{"formula": "zinc-blende ZnS", "sg": "F-43m", "case": "interstitial C", "xc": "r2SCAN meta-GGA", "remark": "this charge state isn't settled", "Bader charge of the C atom in charge state 0 [e]": -0.79}